Simulation summary

gaseous SiH3(SiMe3) (name: (trimethylsilyl)silane) was studied in ωB97X-D3(BJ), where its Hirshfeld partial charge on the central silicon atom equals 0.17 e, its q_Hirshfeld of each terminal H on the central Si equals -0.08 e and its Hirshfeld charge on the trimethylsilyl ligand equals 0.06 e.
an O vacancy near the interface of SiO2 on 4H-SiC(11-20) (4.9 Å into the amorphous SiO2 from interface 1, at a site bonded to 2 Si, Fermi level at the VBM of 4H-SiC, against O2 molecules) was studied in DFT-r2SCAN (remark: one site in one model; not checked against measurements), where its defect formation energy E_f for q = +1 equals 5.38 eV and its defect formation energy E_f for q = 0 equals 5.69 eV.
Within ωB97M-V/SMD//B3LYP-D4, the breaking of the germanium–germanium bond in Ge(GeH3)(OH)2-GeH3 (a molecular model of germanium) by NH3-assisted reaction with liquid water (associative pathway, 3 additional explicit waters, etchant concentration 1 mol/L) (remark: this method missed its lab check; ωB97M-V's barriers for Ge and SiGe are far above those from measured etch rates) is found to have a gas-phase electronic energy term in the Gibbs free energy barrier ΔG‡ at 25 °C of 65.0 kJ/mol, a continuum solvation correction ΔΔG_solv to the free-energy barrier at 25 °C of -15.5 kJ/mol, a ΔZPVE term in ΔG‡ (25 °C) of -1.9 kJ/mol, a ΔH‡_thermal (25 °C, excl. ZPE) of -3.5 kJ/mol and a -TΔS term in the Gibbs free energy barrier at 25 °C of 61.6 kJ/mol.
dissociation of adsorbed SiClN(CH3)2 into SiN(CH3)2* and Cl* on Si-terminated NbSi2(10-12) was studied in RPBE//rev-vdW-DF2, where its energy barrier for the surface reaction from the adsorbed initial state equals 0.58 eV.
zinc blende GaN with Zn on 4.17% of the cation sites and Ti on 4.17% of the cation sites (stress-free, one quasi-random Ga44Zn2Ti2N48 cell) was studied in r²SCAN+rVV10 (remark: not checked against measurements), where its relative energy (wurtzite phase = 0) equals 21.9 meV per formula unit.
Within HISS + one-dimensional multiphonon theory with HSE06 coupling, Bi on Hf's site in monoclinic HfO2 in P21/c (net spin 0 μB at charge +1 and 1 μB at charge 0) (remark: one charge is never the lowest (negative U); the host also self-traps holes; other routes probably dominate; depends on where the coupling is taken; such values missed their lab check badly, and real capture can be far faster) is found to have a direct multiphonon-emission cross section for valence-band hole capture at room temperature, q = 0 of 1e-21 cm².
An O atom (bonded to 2 In and 1 Ga; to 2 In and 2 Ga without the defect; 2.46 Å from the defect) at an O vacancy holding one H (charge +1; as H on metal; the missing O was bonded to 3 In and 1 Ga; nearest metals Ga at 1.8 Å, In at 2.3 Å, In at 2.4 Å, In at 2.8 Å and In at 3.7 Å) in amorphous indium-gallium oxide (3:1 In:Ga) was studied in DFT-r2SCAN (remark: not checked against measurements; a learned potential made the glass; without the cell's charged background, about 0.2 eV higher per unit of positive charge; with the core hole its sign may differ), where its initial-state contribution to the O 1s binding energy shift from the average over O atoms in the defect-free film equals 0.14 eV and its initial-state O 1s core-level binding energy shift relative to the same atom in the defect-free structure equals 0.08 eV.
Within DD-PBE0 + transition-state theory with r²SCAN prefactors, hydrogen interstitial (H_i) in low-density amorphous InGaZnO4, density 5.24 g/cc (independent structural model 1 with 168 atoms) (remark: a learned potential made the glass; the activation energy is too high, to judge by measurements) is found to have a log10 D (cm²/s) at 100 °C, E_F at the CBM, with trapping in charge state -1 of -30.2, a log10 D (cm²/s) at 200 °C, E_F at the CBM, with trapping in charge state -1 of -23.9, a log10 D (cm²/s) at 300 °C, E_F at the CBM, with trapping in charge state -1 of -19.8 and a log10 D (cm²/s) at 400 °C, E_F at the CBM, with trapping in charge state -1 of -17.0.